Calculated properties

bare Cu2O(111) surface, N atom (bonded to 2 C and Hf) of intact adsorbed HfCp(NMe2)3, areal coverage of 0.81 per square nanometer by PBEsol ΔSCF on r2SCAN+rVV10 geometries (remark: its lab check passed, but had no case like this; another termination may be more stable; the surface is metastable, as it has a lower form; partly dissociated, with a bond stretched by over 18%) => N 1s binding energy (referenced to the vacuum level of the adsorbate-free surface, calibrated to one measured line) 403.14 eV
the reaction CH3OH* → CH2OH* + H* on Ru(0001) precovered with 2.9 CH2CHCH2 per nm², 1.02 nm² cell by r2SCAN+rVV10//rev-vdW-DF2 (remark: not checked against measurements) => ΔrE for separately adsorbed species -0.48 eV
single Hf adatom on clean NiAl(110) by r2SCAN+rVV10 (remark: this method missed its lab check on metal adatoms) => adsorption energy relative to the free atom (negative = bound) -5.105 eV
gaseous Cu(nacnac)(OH2), name: aqua(N,N'-dimethyl-2,4-pentanediiminato)copper by r2SCAN-D4//ωB97X-D3(BJ) (remark: not checked against measurements; the ion is at best metastable; a dipole-bound anion wouldn't show in this basis) => AEA (anion consists of loosely bound fragments) 0.10 eV
Si-I, O(Si) center, net spin moment: 1 μB for charge +1, 0 μB for charge 0 by DFT-r2SCAN (remark: it has rearranged away from the named sites; a lower electronic state was found; one charge would lose its carrier to a band; such values missed their lab check) => effective harmonic phonon energy of the q = +1 potential energy curve in the +1/0 configuration coordinate diagram 16 meV, structural relaxation energy of the q = 0 state from the atomic positions of the q = +1 state 0.24 eV, mean number of phonons emitted (Huang–Rhys factor) on relaxing in charge state 0 from the charge +1 geometry 22, effective harmonic phonon energy of the q = 0 potential energy curve in the +1/0 configuration coordinate diagram 11 meV, PL FWHM (0 K, electron capture, initial charge +1) 0.09 eV
elementary step CH3NC(CH3)NCH2* + * → CH3NC(CH3)NCH* + H* on Cu(111) by harmonic transition-state theory on optB88-vdW//rev-vdW-DF2 (remark: the same calculation in rev-vdW-DF2 missed its lab check on barriers) => log10(k1/s⁻¹), forward step, T = 200 °C 1.7, log10(k1/s⁻¹), forward step, T = 300 °C 3.7, log10(k1/s⁻¹), forward step, T = 400 °C 5.2, log10 of the reverse rate coefficient in s⁻¹ per surface site at 300 °C, for unit coverages of the reacting species 7.7, log10 of the reactive uptake coefficient per gas-surface collision at T = 300 °C -1.6
fluorinated α-Al2O3 (0001) surface with an F coverage of 10.2 nm⁻², ligand transfer F* + NbCl5 → Cl* + NbFCl4, which hands Cl to a top Al atom (originally bonded to 2 O and 2 F), lateral cell area of 1.37 nm² by r2SCAN+rVV10 (remark: the starting site has a lower form) => new Cl–Al bond length in the product 2.06 angstrom
NH2O⁻-induced Si–Si cleavage of SiH(SiH3)(OH)-SiH3 in water (cluster model for Si), plus 3 explicit H2O, etchant conc. 1 M, proceeding associatively by ωB97M-V/C-PCM//B3LYP-D4 (remark: this method missed its lab check) => ΔG of the product complex vs. separated reactants (25 °C) -110.8 kJ/mol
w-AlN, nearest-neighbor Zn(Al)–H(i) pair, net spin moment: 1 μB for charge +1, 0 μB for charge 0 by DFT-HSE06 (remark: such values missed their lab check) => effective harmonic phonon energy of the q = +1 potential energy curve in the +1/0 configuration coordinate diagram 38 meV, structural relaxation energy of the q = 0 state from the atomic positions of the q = +1 state 0.59 eV, mean number of phonons emitted (Huang–Rhys factor) on relaxing in charge state 0 from the charge +1 geometry 10, effective harmonic phonon energy of the q = 0 potential energy curve in the +1/0 configuration coordinate diagram 46 meV, PL FWHM (0 K, electron capture, initial charge +1) 0.49 eV
the aqueous cleavage of the Si-O bond of Si(OSiH3)2(OH)-OSiH3 (a cluster model of SiO2) by NH2O⁻, 3 further explicit waters, etchant at 1 mol/L, an alternative to the lowest path found, associative path by ωB97M-V/SMD//B3LYP-D4 (remark: this method missed its lab check) => Gibbs free energy barrier at 25 °C (largest rise from the reactants or any preceding minimum) 89.6 kJ/mol
an extra N atom in amorphous W4N, in one cell, at the highest saddle of the easiest endless path, with nearby atoms W 1.91, W 1.96, W 2.03, W 2.17 Å away, without zero-point energy by DFT-r2SCAN (remark: not checked against measurements; the glass itself settled at a saddle, which makes this unsure; exchange with the host's own atoms wasn't searched, and may be easier; for H in metallic glasses such barriers are mostly above the measured ones; a learned potential made the glass) => energy barrier to permeation per permeating atom measured from gas-phase N2 1.19 eV
CW (space group #187), vacancy-mediated Cd diffusion, on the W sublattice, in a pair with one W vacancy by DFT-r2SCAN => Bader atomic charge of cadmium in the transition-state configuration 0.61 e, magnetic moment of Cd at the transition state 0 μ_B, relaxation volume at the saddle point 3.2 Å^3, closest Cd-C contact in the saddle-point configuration 2.17 angstrom, closest Cd-W contact in the saddle-point configuration 2.54 angstrom
oxidation of the Si–Si bond in the silicon cluster model Si(OH)3–SiH2OH by aqueous peracetic acid, 1 M etchant, +3 explicit H2O, multi-step oxidation by PBE0-D3(BJ)/SMD//B3LYP-D4 (remark: this method missed its lab check) => free energy of the pre-reaction complex with respect to the isolated reactants at 25 °C 5.5 kJ/mol, ΔG_TS1 relative to the sum of the isolated reactants (Si–O bond making, T = 25 °C) 73.6 kJ/mol, Gibbs energy of the uncleaved intermediate referenced to infinitely separated reactants at 25 °C 43.5 kJ/mol, relative Gibbs energy of TS2 at 25 °C (forming Si–O, breaking Si–Si and O–O, separated reactants = 0) 55.8 kJ/mol, ΔG of the product complex vs. separated reactants (25 °C) -558.3 kJ/mol
diamond(111), with one H on each top C atom, after adsorbing 18.3 O per nm², removal of one surface atom as C(g), lateral cell area of 0.88 nm² by rev-vdW-DF2//r2SCAN+rVV10 (remark: not checked against measurements; an upper bound) => removal energy at the easiest site found, with any ligands taken from the surface 12.04 eV
Ge(100)-(2×1) saturated with coadsorbed OH and H (one of each per dimer, OH in a same-side arrangement along the row), etch step (*Ge)2(*GeH)Ge(OH) + HBr(g) → (*Ge)2GeBr(OH) + *GeH2 (HBr breaking the Ge-Ge dimer bond), at the Ge whose 2.51 Å bond ruptures, initially bound to O at 1.80 Å and to Ge at 2.44, 2.45 and 2.51 Å, lateral cell area 1.28 nm² by r2SCAN+rVV10 => Ge-Br distance at the transition state (a bond that the reaction forms) 3.27 Å, Ge-H distance at the transition state (a bond that the reaction forms) 1.76 Å, bromine–hydrogen separation in the transition state for the bond that breaks 2.03 angstrom, TS bond distance of the Ge–Ge bond cleaved in the reaction 3.04 angstrom, TS imag. freq. (lower limit) 503 cm⁻¹
Ge–O bond cleavage in Ge(OH)3-OSiH3 (a cluster model of SiGe oxide) by HF in aqueous solution, microsolvated with 1 extra H2O, 1 mol·L⁻¹ etchant, associative (via adduct) by ωB97M-V/C-PCM//B3LYP-D4 (remark: this method missed its lab check; the change with temperature is unreliable) => lg(k/s⁻¹) per bond from Eyring theory at 80 °C and c(etchant) = 1 mol/L 4.9